* MnCrB2 (Amm2), j: 0.38, double counting: fixed, bands: r2scan, kelvin: 600: r2SCAN+DMFT at 600 K with J = 0.38 eV and a fixed double counting, paramagnetic paramagnet's gap by DMFT 0.0 eV, mass enhancement by DMFT 1.42, electronic heat capacity coefficient γ by DMFT, per formula unit 13.9 mJ/(mol K²), paramagnet's largest lasting local moment along one axis by DMFT 0.47 μB, largest instantaneous local moment along one axis by DMFT 1.78 μB
* NiHg4 (Im-3m): PBEsol+DMFT at 600 K with a fixed double counting, paramagnetic paramagnet's gap by DMFT 0.0 eV, mass enhancement by DMFT 1.14, electronic heat capacity coefficient γ by DMFT, per formula unit 3.6 mJ/(mol K²), largest instantaneous local moment along one axis by DMFT 0.93 μB, paramagnet's largest lasting local moment along one axis by DMFT 0.00 μB
* A15 IrV3: PBEsol+DMFT at 600 K with a fixed double counting, paramagnetic paramagnet's gap by DMFT 0.0 eV, mass enhancement by DMFT 1.21, electronic heat capacity coefficient γ by DMFT, per formula unit 7.8 mJ/(mol K²), largest instantaneous local moment along one axis by DMFT 1.84 μB, paramagnet's largest lasting local moment along one axis by DMFT 0.15 μB; vs experimental value: band gap 0 eV (A15, a metal, no gap)
* theta-Ni2Si (P63/mmc): PBEsol+DMFT at 600 K with a fixed double counting, paramagnetic paramagnet's gap by DMFT 0.0 eV, mass enhancement by DMFT 1.31, electronic heat capacity coefficient γ by DMFT, per formula unit 5.0 mJ/(mol K²), largest instantaneous local moment along one axis by DMFT 0.99 μB, paramagnet's largest lasting local moment along one axis by DMFT 0.07 μB; vs experimental value: Ni2Si (Pnma): band gap 0 eV (metallic, no gap)